First-principles data

HISS run on Sc-Ru-Ga compound Sc3Ru2Ga (P4/mmm, #123) finished: volume = 17.0 Å³/atom
PBEsol run on Sc3Cu2Ga9 (C2/m), Zr substituting for Sc (next to 2 Cu and 10 Ga), 1 in 6 finished: substitution energy = 0.23 eV
MACE-MPA-0 (machine-learned potential) run on potassium gold sulfide KAuS2 (P4/mbm, #127) finished: volume = 26.8 Å³/atom
r2SCAN run on tungsten molybdenum carbide W2Mo5C7 (P-6m2, #187), Ta_Mo center (site 1 of 3), Ta doping level: 6.67% finished: density of states within about 0.4 eV of the Fermi level = 0.227 states/eV per atom
N12 run on SrSnP2O8 (P-3, #147), H_i^{×} center, supercell of 36 atoms (remark: doubtful) finished: net spin moment of the cell = 0.002 μB, largest spin moment on one atom = 0.002 μB
r2SCAN+rVV10 run on Hf-Mn compound HfMn (Fd-3m, #227) (remark: doubtful: the cells may be in different spin or electronic states, so their differences needn't come from the stated change) finished: density of states within about 0.4 eV of the Fermi level = 1.100 states/eV per atom
DD-r2SCANH run on barium lanthanum niobium oxide Ba2LaNbO6 (C2/m, #12) finished: calculated widest gap near the Fermi level = 5.453 eV, calculated gap between filled and empty levels = 5.453 eV
SevenNet-l3i5+D3(BJ) (machine-learned potential) run on ordered Zn0.5Cd0.5GeO3 (R3, #146) finished: shear modulus (Hill average) = 86.87 GPa, Young's modulus (Hill average) = 225.2 GPa, highest zone-centre vibration of the computed cell = 703.4 cm⁻¹, energy of mixing from ZnGeO3 and CdGeO3 in the R3c structure = 18.16 meV/atom, Poisson's ratio (Hill average) = 0.296, longitudinal speed of sound in a polycrystal = 6.653 km/s
vdW-DF3-opt2 run on Ti-Pd compound Ti3Pd4 (R-3, #148), Vac_Ti^{×} center, supercell of 28 atoms finished: density of states within about 0.4 eV of the Fermi level = 1.091 states/eV per atom
r2SCAN run on Pd3Se8 (R-3), Cu substituting for Pd, 1 in 9 finished: density of states within about 0.4 eV of the Fermi level = 0.532 states/eV per atom
PBEsol+DMFT run on zirconium vanadium palladium nitride Zr2VPdN (P4/mmm, #123), C_N center, 1/6 substitution finished: largest lasting moment of a d shell in the paramagnet = 1.160 μB, largest instantaneous moment of a d shell = 2.101 μB
mTASK run on potassium sodium iron oxide K2NaFeO3 (Cmme, #67), Br_O center (next to 1 Fe), 1/12 substitution finished: net spin moment of the cell = 1 μB, largest spin moment on one atom = 4.046 μB
r2SCAN+D3(BJ) run on Ti2SiAsTe2 (P-4m2, #115), isolated sheet, 2 layers thick finished: calculated band gap = 0.00 eV
r2SCAN run on silver tin selenide AgSn2Se3 (Immm, #71), (010) slab, 11.4 Å thick layer finished: work function = 4.37 eV
HSE06 run on (001)-oriented MgSi2O5 surface (Cmcm, #63), 19.2 Å thick layer finished: surface energy = 0.84 J/m2
HSE06 run on Sr-Ag-In compound Sr6AgIn (C2/m, #12), In_Sr^{×} center (13-fold site), pure-element reservoirs, 32-atom supercell (remark: doubtful: it includes the strain energy of another functional's geometry) finished: formation energy = 0.30 eV
PBEsol run on Mo2GaC MAX phase (P63/mmc), Pt substituting for Mo, 1 in 16 finished: density of states within about 0.4 eV of the Fermi level = 0.555 states/eV per atom
r2SCAN run on potassium indium chloride KInCl3 (R-3, #148) finished: lattice constant a = 7.800 Å, lattice constant c = 17.80 Å
HISS run on La-Ni-Au compound LaNiAu2 (Cmcm, #63), (010) slab, 14.6 Å thick layer finished: work function = 2.63 eV
r2SCAN run on BaTiAs2O8 (P-3, #147), Cl_O center (4-fold site), 1/24 substitution finished: lattice constant a = 5.205 Å, lattice constant c = 7.684 Å, mean distance from the doped site to its nearest neighbour = 2.596 Å, change in volume per atom = 4.426 %
r2SCAN+rVV10 run on (001)-oriented CoS2Cl2 surface (C2/m, #12), 13.9 Å thick layer (remark: doubtful: a missing or small moment may come from starting with too little spin, or none) finished: work function = 6.04 eV
HISS run on portlandite (CaH2O2) finished: calculated widest gap near the Fermi level = 7.125 eV, calculated gap between filled and empty levels = 7.125 eV
r2SCAN+rVV10 run on francium lead fluoride FrPbF3 (Pm-3m, #221), In_Pb center, 1/7 substitution finished: calculated widest gap near the Fermi level = 2.543 eV, calculated gap between filled and empty levels = 0.322 eV
PET-OMat-S (machine-learned potential) run on Sc3GeS2 (P-3m1, #164) finished: formation energy = -1.52 eV/atom
HSE06 run on Zr-Au-Al compound ZrAu2Al (Fm-3m, #225), Hf_Zr center, 1/8 substitution finished: density of states within about 0.4 eV of the Fermi level = 0.257 states/eV per atom
HSE06 run on Ca-Cu-Zn compound CaCu2Zn3 (P6/mmm, #191), Vac_Cu^{×} center, pure-element reservoirs, 36-atom supercell (remark: doubtful: it includes the strain energy of another functional's geometry) finished: formation energy = 0.72 eV
HSE06 run on beryllium zinc telluride BeZn3Te4 (I-42m, #121), (100) slab, 6.0 Å thick layer finished: calculated smallest direct gap = 1.373 eV
PBEsol run on ordered Cd0.8Hg0.2S0.6Te0.4 (Cm, #8), Hg_Te^{×} center (next to 2 Cd and 2 Hg), pure-element reservoirs, 30-atom supercell finished: formation energy = 1.65 eV
HSEsol run on TiPt2CuAl2 (P2/m), (110) surface, 7.5 Å film finished: work function = 4.23 eV
r2SCAN run on ordered Cd0.5Zn1.5SnO4 (R-3m, #166), Li_i^{×} center, pure-element reservoirs, 28-atom supercell finished: formation energy = -0.42 eV
r2SCAN+D3(BJ)-ATM run on wolframite-type scandium niobate, Ir_Sc center, 1/8 substitution finished: substitution energy = 8.77 eV
PBEsol run on Nb-W compound NbW7 (R-3m, #166), Vac_Nb^{×} center, supercell of 32 atoms finished: density of states within about 0.4 eV of the Fermi level = 0.488 states/eV per atom